DFT results

the gas-phase reaction AsH2(OiPr) → AsH + iPrOH by PBE0-D3(BJ) (remark: not checked against measurements) -> reaction enthalpy at 298 K 130.8 kJ/mol, reaction entropy at 298 K and 1 bar 153 J/(mol K)